First-principles data

PBEsol gives Al2PtCo in P21 (+1.5% uniaxial strain along [100]) a net spin moment of 0.16 Bohr magnetons per atom.
BEEF-vdW gives Ni3Co3Pd in R3m a net spin moment of 1.03 Bohr magnetons per atom.
PBEsol gives TiNi in P31m (at 2 GPa) a net spin moment of 0.00 Bohr magnetons per atom.
LDA predicts that AlCr2 in P-3m1 (spins 120° spiral) has a maximum atom-resolved spin moment of 0.000 μB. Measurements on AlCr2 (I4/mmm) find an ordered moment of 0.95 μB (for Cr).
PET-OMat-S (machine-learned potential) gives Ni2PtCo3W2 in Pmm2 (-0.75% uniaxial strain along [001]) an E(ε) − E(0) of 0.509 meV/atom and a uniaxial tensile stress (negative in compression) of -1.829 GPa.
PBEsol+D3 predicts that AgLi5O4 in C2/m has a calculated band-gap energy of 1.50 eV.
PBEsol predicts that Ti5Nb4Ir in P4/mmm has a lowest zone-center optical phonon frequency (negative if imaginary) of 40.89 cm-1.
PBEsol+DMFT predicts that Pt5Mn3 in P2/m (+1% biaxial strain in the (001) plane) has a largest long-lived d-shell local moment in the paramagnetic state of 3.872 μB and a largest equal-time local magnetic moment of any d shell of 3.988 μB.
PBEsol predicts that La2Y2PtCu3 in Pmm2 (Pmm2 order with 75% unlike pairs) has a density of states N(E) averaged over approximately EF ± 0.4 eV of 0.866 states/eV per atom.
DD-r2SCANH+SOC predicts that ordered Mg0.4Zn0.6S0.4Se0.6 in Imm2 (-1% biaxial strain in the (010) plane) has a calculated direct band gap of 3.582 eV.
r2SCAN-L gives SnTe2 in P63mc (-3% biaxial strain in the (0001) plane) a density of states N(E) averaged over approximately EF ± 0.2 eV of 0.359 states/eV per atom.
r²SCAN predicts that InYSr2Te4 in P2/m has a density ρ of 5.202 g/cm^3, a mean distance to the closest neighbouring atom of 3.203 Å, an a of 7.864 Å, a cell length b of 4.630 Å, a c-axis length of 8.231 Å and an angle between the a and c axes of the conventional cell of 108.7 deg.